First-principles data

compound & space group & system & functional & substitution energy [eV] \\
\hline
Sb2SeTe2 & P-1 & Cl_Se (6-fold site), 1-in-6 replacement & r2SCAN+D3(BJ) & -0.18 \\